Task: estimate the r²SCAN result for a metal with a share of the trapped electrons at an O vacancy holding one H (charge -1; with two electrons trapped on metals) in amorphous oxide of In and Ga in the atomic ratio 3:1 (remark: such values missed their lab check, which had only other elements; a learned potential made the glass; most sites may ionize in a larger cell; some sites aren't minima in HSE06; some sites include a lasting rearrangement of the glass; most sites are probably less stable than at charge +1).
Answer: ¹¹⁵In NMR quadrupolar coupling magnitude abs(C_Q), averaged over 25 In sites 250 MHz, minimum magnitude of the ¹¹⁵In quadrupolar coupling constant C_Q over 25 In sites 81 MHz, largest absolute ¹¹⁵In quadrupole coupling constant C_Q among 25 sites where the atom is In 502 MHz, 1σ variation over 25 In sites in the unsigned ¹¹⁵In NMR quadrupolar coupling C_Q 103 MHz, mean magnitude of the ¹¹⁵In quadrupolar coupling constant C_Q over the 3 sites coordinated by 3 O 336 MHz and mean magnitude of the ¹¹⁵In quadrupolar coupling constant C_Q over the 14 sites coordinated by 4 O 253 MHz

Task: estimate the r²SCAN result for amorphous SiOₓ (x = 1.5) containing one interstitial Co atom (defect charge 0, ensemble average over cells) (remark: the glass is a bond-switching model).
Answer: total spin moment at the initial state (IS) of the hop 1 Bohr magnetons, nearest-neighbour distance of Co in the initial state of migration 2.13 Å and network deformation energy of the glass in the initial configuration of the diffusion hop 3.47 eV

Q: What does r2SCAN with half a core hole give for an O atom (neighbours Zn at 2.02 Å (which has 4 O), Ga at 2.07 Å (5 O), Zn at 2.10 Å (4 O), In at 2.21 Å (5 O); 3.83 Å from the defect) at an O vacancy (charge +2; the missing O was bonded to 4 Zn; nearest metals Zn at 2.0 Å, Zn at 2.1 Å, Zn at 2.1 Å, Zn at 2.3 Å and Ga at 3.3 Å) in amorphous InGaZnO_x (In/Ga/Zn molar ratio 5/1/6) (remark: such values missed their lab check; a learned potential made the glass)?
A: The O K-edge absorption onset shift relative to the same atom without the defect is -0.71 eV and the O K-edge XAS centroid shift vs. the same atom in the defect-free structure is 0.28 eV.

Task: estimate the LAK on r2SCAN geometries result for an In atom (bonded to 4 O; 3.74 Å from the defect) at an O vacancy holding one H (charge -1; as H on metal; the missing O was bonded to 3 In; nearest metals In at 1.9 Å, In at 2.0 Å, In at 3.4 Å, In at 3.5 Å and Zn at 3.5 Å) in amorphous oxide of In and Zn in the atomic ratio 5:1 (remark: such values missed their lab check, which had only other elements; a learned potential made the glass; it may ionize in a larger cell; metals trap two of the electrons, and in HSE06 such forms are almost never as stable as charge +1).
Answer: ¹¹⁵In C_Q 295 MHz

Task: estimate the GGA-PBEsol result for S_{Ge}–O_{i} in diamond-cubic germanium (at the measured lattice, charge +2, Cs symmetry, local vibrational mode: the 2nd highest of 3).
Answer: harmonic wavenumber for a supercell of 64 lattice sites with single-k-point sampling 431 cm-1

Q: What does detailed balance with unit sticking on rev-vdW-DF2 give for SiCl3CH2CHCH2 adsorbed on Ni/Si-terminated NiSi(010) (axes b < a < c) (remark: this method missed its lab check on binding energies)?
A: The log₁₀ of the desorption rate coefficient in s⁻¹ at 200 °C is -2.2, the log₁₀ of the desorption rate coefficient in s⁻¹ at 300 °C is 1.6 and the log₁₀ of the desorption rate coefficient in s⁻¹ at 400 °C is 4.2.

Task: estimate the PBEsol on HSE06 geometries result for Nb_{Zr}–Y_{Zr} in monoclinic zirconium oxide (charge +1, spin 1/2, about C1 symmetry, nucleus: Zr with 7 O at 2.07 to 2.19 Å, 2.19 Å from the atom with the most spin).
Answer: ⁹¹Zr nuclear quadrupole coupling constant (NQCC) -20.7 MHz and site spin magnetisation (Voronoi-cell integration) -0.012 electrons

Task: estimate the all-electron r2SCAN ΔSCF on r2SCAN+rVV10 geometries result for a Si atom (bonded to 3 H and Cl) of gaseous chlorosilane (SiH3Cl) (single molecule in vacuum).
Answer: ΔBE(Si 2p3/2) vs. gas-phase SiH4 (reference Si bonded to 4 H) 0.89 eV

Task: estimate the PBEsol ΔSCF on r2SCAN+rVV10 geometries result for a C atom (in C4H13N2Zr; bonded to 3 H and N; C-N 1.45 Å; one of 3 alike) of the adsorbed product of the step O-Zr(NMe2)3* → O-ZrH(NMe2)2* + MeN=CH2 (earlier: Zr(NMe2)4 binds at O-H and loses NMe2 as HNMe2) on α-cristobalite SiO2(101) surface with 4.9 single silanol groups per nm² (0.61 nm⁻² coverage) (remark: not checked against measurements; the product may have lower forms).
Answer: ΔEB C 1s relative to Zr(NMe2)4 in the gas phase, C with 3 H and N neighbours, averaged over 8 atoms 0.01 eV

Q: What does a mean-field microkinetic model on r2SCAN+rVV10//rev-vdW-DF2 (worse than guessing on published processes) give for two-step thermal ALD of TiSi2 on Si/Ti-terminated C54-TiSi2(131) (axes a < b < c) (Ti(CH3CH(CH3)O)4 pulse, then SiH2I2 pulse) (doses: 10 Pa for 2 s then 100 Pa for 10 s, with 5 s purges) (remark: this model missed its lab check; growth from the precursor alone may be false; the model has no sink for the precursor's carbon, so any that stays limits growth; saturation is unsure, as dense layers rebuild the surface; no growth of TiSi2, with solid SiC favoured; that may be false, as this functional puts deposition too far uphill; not yet steady)?
A: The net GPC (Si, 300 °C) is 0.00 atoms/nm² and the net GPC (Ti, 300 °C) is 0.00 atoms/nm².

Task: estimate the binary-encounter-Bethe (BEB) theory on G0W0 levels//ωB97X-D3(BJ) result for gaseous Si(nBu)F3 (name: butyltrifluorosilane) (remark: not checked against measurements).
Answer: total electron-impact ionization cross section Q_ion(12 eV) 0.0205 Å², total electron-impact ionization cross section Q_ion(15 eV) 0.889 Å², total electron-impact ionization cross section Q_ion(20 eV) 3.91 Å², total electron-impact ionization cross section Q_ion(30 eV) 9.44 Å², total electron-impact ionization cross section Q_ion(50 eV) 14.6 Å² and total electron-impact ionization cross section Q_ion(70 eV) 16.2 Å²

Task: estimate the PBE0-D3(BJ)/SMD//B3LYP-D4 result for the H2PO4⁻ pathway for Si–O cleavage of the SiO_xN_y model cluster Si(NH2)3-OSiH3 in water (3 additional explicit water molecules, 1 M etchant, associative mechanism) (remark: this method missed its lab check; the change with temperature is unreliable; probably overstates the barrier, as another protonated group would leave first).
Answer: log10 of the Eyring rate constant per bond (s⁻¹) at 80 °C and 1 M etchant -0.9 and log10 of the Eyring rate constant per bond (s⁻¹) at 160 °C and 1 M etchant 1.8

Task: estimate the rev-vdW-DF2//r2SCAN+rVV10 result for the reaction Hf(NMe2)* + 3 F* → Hf vacancy + HfF3(NMe2)(g) at a top Hf atom (originally bonded to 6 F) on HfF4(-111) (1.78 nm² cell) (remark: not checked against measurements).
Answer: E_des of the etch product 2.67 eV

Q: What does LDA on r2SCAN+rVV10 geometries give for a free-standing (-111) film of 6 cation layers cut from monoclinic (P21/c) ZrO2 (bare, doped with 1 Sr for Zr and 1 O vacancy per 44 Å² cell, dopants in the second cation layer) (remark: not checked against measurements; includes a move of the O vacancy to the surface)?
A: The energy of solution of rock-salt SrO with formation of monoclinic ZrO2 is 0.510 eV per Sr and the vacuum-level step change ΔΔE_vac (doped minus undoped, dopant side minus opposite side) is -0.58 eV.

Q: What does HISS give for La on Hf's site in HfO2 (Pca21) (net spin 3 μB at charge +2 and 2 μB at charge +1) (remark: the same atoms are lower as another defect; the spin is unsure)?
A: The mass-weighted atomic displacement between the relaxed +2 and +1 charge states is 3.32 amu^½ Å and the maximum atomic displacement between charge states +2 and +1 is 0.19 Å.

Task: estimate the optB88-vdW//rev-vdW-DF2 result for CH3OH adsorbed on the Mo(110) surface with 2.3 preadsorbed acetylacetonate ligands per nm² (1.75 nm² cell, acac: acetylacetonate) (remark: the same calculation in rev-vdW-DF2 missed its lab check on clean surfaces; the layer has a lower arrangement that the search missed; the clean surface's cell may differ in width).
Answer: E_ads − E_ads(clean surface), positive if weaker 0.05 eV

Q: What does DD-r2SCAN give for Be_{Ga}–V_{O} in monoclinic gallia (Ga site with 6 O neighbours at a mean 2.00 Å and O site with 3 Ga neighbours at a mean 1.87 Å, magnetic moment 1 μ_B at q = 0 and 0 μ_B at q = -1, metastable configuration at q = 0) (remark: one charge is never the lowest (negative U); the host also self-traps holes; such barriers missed their lab check, and real ones can be far lower)?
A: The classical barrier to hole trapping by the defect in charge state -1, from configuration-coordinate curves is 0.89 eV and the Marcus hole-capture barrier, q = -1 is 0.50 eV.

Task: estimate the HSE06-D3(BJ)//r2SCAN+rVV10 result for the reaction SiH2Cl* → SiH2* + Cl* (decomposition of an adsorbed fragment; the group's Cl moves to a surface Si atom that is three or more bonds from its site, and its Si atom bonds to a surface Si atom that is two bonds from its site) at the two atoms of one dimer (Si-SiH2Cl and Si-Cl) on otherwise clean Si (001)-2×1 surface with −3.0% in-plane lattice strain (2.22 nm² surface cell) (remark: r2SCAN+rVV10 missed its lab check on barriers; a state with two lone dangling bonds may have a lower, spin-polarized form; the reference surface relaxed to a lower form).
Answer: activation energy Ea 0.34 eV and reverse reaction barrier 0.79 eV

Task: estimate the r²SCAN result for an O atom (bonded to 1 In and 2 Ga; 2.62 Å from the defect) at interstitial H (charge -1; as a hydroxyl; nearest metals Ga at 2.6 Å, Ga at 2.6 Å, Ga at 2.7 Å, Ga at 2.8 Å and Ga at 3.0 Å) in amorphous In-Ga oxide (In:Ga = 1:5) (remark: not checked against measurements; a learned potential made the glass; metals trap two of the electrons, and in HSE06 such forms are almost never as stable as charge +1; includes a lasting rearrangement of the glass; without the cell's charged background, about 0.2 eV higher per unit of positive charge; with the core hole its sign may differ).
Answer: initial-state O 1s core-level shift (CLS) from the mean O binding energy in the defect-free film -0.25 eV and change in the atom's initial-state O 1s binding energy on introducing the defect 0.21 eV

Task: estimate the r2SCAN-D4//ωB97X-D3(BJ) result for the gas-phase insertion TiCpCl3 + SiF2 → Ti(SiClF2)CpCl2 (remark: the same calculation in ωB97M-V missed its lab check on activation energies).
Answer: activation enthalpy at 298 K relative to the separated reactants on the singlet surface -7.6 kJ mol⁻¹

Q: What does PBEsol ΔSCF on HSE06 geometries give for an O atom (bonded to 2 Si at 1.60 to 1.72 Å with an angle of 138°; 3.4 Å from the defect's centre; 0.1 Å into the amorphous SiO2 from the interface) at interstitial H (charge -1; 2.6 Å into the Si from the interface) in a stack of SiO2 on (110)-oriented Si (remark: atoms' shifts narrowly missed their lab check; one small model of the interface)?
A: The defect-induced shift in the O 1s binding energy of the same atom is -1.07 eV, the initial-state O 1s binding energy shift relative to the same atom in the defect-free structure is -0.93 eV and the ΔEB^final(O 1s), screening term only, vs. the same atom without the defect is -0.14 eV.

Q: What does HSE give for a Nb_{Al} center in luzonite-type AlGa3As4 (atomically ordered alloy)?
A: The most positive stable charge state is 1 e and the lowest stable defect charge state is 0.00 e.

Q: What does PBEsol ΔSCF on r2SCAN+rVV10 geometries give for an N atom (in C10H24N3W; bonded to C and W, and to Al of the surface) of reacted W(NtBu)2(NMe2)2 (split into C10H24N3W (on Al and N) and C2H6N (on Al)) on bare AlN (10-10) substrate (0.59 nm⁻² coverage) (remark: its lab check passed, but had no case like this; other products may be lower)?
A: The N 1s BE (vs. E_vac of the adsorbate-free surface, one-point calibration to experiment) is 402.76 eV and the N 1s relative binding energy (substrate line set to zero) is 1.41 eV.

Q: What does r2SCAN with a full core hole give for an O atom (neighbours Ga at 1.85 Å (which has 3 O), Zn at 1.93 Å (5 O), In at 2.07 Å (5 O); 2.33 Å from the defect) at an O vacancy (charge 0; the missing O was bonded to 1 In and 2 Ga; nearest metals Ga at 1.1 Å, Ga at 1.7 Å, In at 2.6 Å, In at 3.0 Å and Zn at 3.3 Å) in amorphous InGaZnO_x (In/Ga/Zn molar ratio 2/1/1) (broadened by 1 eV, energy scale aligned to the experimental peak of ZnO) (remark: such values missed their lab check; a learned potential made the glass)?
A: The X-ray absorption peak energy Ep (O K edge, 5th of 5 peaks) is 545.3 eV.

Task: estimate the HSE result for a Ge atom (bonded to 1 Si at 2.40 Å and 2 Ge at 2.52 to 2.54 Å; 0.0 Å from the defect's centre; 0.3 Å into the Si0.25Ge0.75 from the interface) at a Ge dangling bond (backed by two Ge and one Si) (charge -1; 0.3 Å into the Si0.25Ge0.75 from the interface) in a stack of relaxed-Si0.25Ge0.75(001)/SiO2 heterostructure (remark: one small model of the interface; the alloy is an ordered stand-in).
Answer: ground-state intrinsic atomic orbital charge q_IAO of Ge -0.26 e

Task: estimate the DD-r2SCAN result for a Cl_{P} center in zinc-blende gallium(III) phosphide (spin magnetic moments of 1 and 0 μB in charge states +1 and 0, respectively) (remark: one charge is never the lowest (negative U); one vibration describes it poorly; such values missed their lab check).
Answer: ħω_eff, charge state q = +1, along the +1/0 configuration coordinate 13 meV, dimensionless Huang–Rhys coupling constant S for the defect relaxing in charge state 0 from its charge +1 geometry 28 and ħω_eff, charge state q = 0, along the +1/0 configuration coordinate 19 meV

Task: estimate the r2SCAN on r2SCAN+rVV10 geometries result for the reaction La-O + H2O → La-OH + H-O of one molecule with one La-O bond in amorphous La2Hf2O7 (at one 2.42 Å bond picked for a low transition state, with the attacked La bonded to 6 O, and the leaving O to 1 Hf and 2 La at angles of 104° and 131° to the bond) (remark: barely checked against measurements; a learned potential made the glass; other bonds change too; probably about 0.2 eV too low, to judge by coupled cluster on molecules; the search is unsure in glasses with a metal; the attacked bond doesn't fully break; the energy may include a settling of the glass).
Answer: ETS (vs. free gas + empty glass) -0.70 eV

Task: estimate the HSE06 on r2SCAN geometries result for an In atom (bonded to 5 O; 2.62 Å from the defect) at interstitial H (charge -1; as H on metal; nearest metals In at 1.8 Å, In at 2.6 Å, In at 2.9 Å, In at 3.0 Å and In at 3.1 Å) in amorphous InGaZnO_x (In/Ga/Zn molar ratio 10/1/1) (remark: such values missed their lab check, which had only other elements; a learned potential made the glass; the structure isn't a minimum in HSE06; usually not the lowest form at this charge).
Answer: ¹¹⁵In C_Q -170 MHz

Q: What does RPBE on rescaled rev-vdW-DF2 geometries give for N at a subsurface interstitial site of Pt(111) (N coverage 10.6 atoms/nm² (5 per cell), most weakly bound atom at its most stable site 2.15–4.3 Å below the surface, the rest staying adsorbed) (remark: the same calculation in rev-vdW-DF2 missed its lab check on pure metals; reference state: metastable, as a structure with two adatoms bonded lies lower)?
A: The E − E(N on surface) is -0.43 eV.

Task: estimate the LAK on r2SCAN geometries result for an O atom (neighbours Zn at 2.00 Å (which has 3 O), In at 2.14 Å (5 O), In at 2.22 Å (5 O), Zn at 2.23 Å (5 O), Zn at 2.24 Å (5 O); 2.85 Å from the defect) at an O vacancy with one H 2.7 Å away (charge 0; as H on metal; the missing O was bonded to 1 In and 3 Zn; the metals nearest to the vacant site are Zn at 1.8 Å, Zn at 1.9 Å, Zn at 1.9 Å, In at 2.6 Å and In at 2.9 Å) in amorphous oxide of In and Zn in the atomic ratio 1:2 (remark: not checked against measurements; a learned potential made the glass; it may ionize in a larger cell; this form is never the stable one in HSE06).
Answer: ¹⁷O isotropic hyperfine coupling constant -37.4 MHz, smallest-magnitude principal value of the ¹⁷O hyperfine tensor -29.5 MHz, ¹⁷O hyperfine coupling Ayy (intermediate-magnitude principal value) -29.7 MHz and largest-magnitude principal component of the oxygen-17 hyperfine interaction -52.9 MHz

Task: estimate the r2SCAN ΔSCF on r2SCAN+rVV10 geometries result for an O atom (bonded to C, and to Co of the surface; one of 2 alike) of intact adsorbed CoCp(CO)2 on pristine cobalt (0001) substrate (1.19 nm⁻² coverage) (remark: its lab check passed, but had no case like this).
Answer: O 1s BE (vs. EF, one-point calibration to experiment) 530.77 eV

Q: What does HSE give for Sr_{Hf}–W_{Hf} in HfZrO4 (HZO) (Pc) (polar orthorhombic phase, Hf and Zr in alternate (001) planes, charge +1, spin 1/2, about C1 symmetry, nucleus: O with 1 O at 2.08 Å, 2 Zr at 2.20 to 2.33 Å and 2 Hf at 2.21 to 2.24 Å, 2.08 Å from the atom with the most spin) (remark: this charge is never the stable one)?
A: The atomic p spin population ρp (PAW sphere) is 0.306 electrons.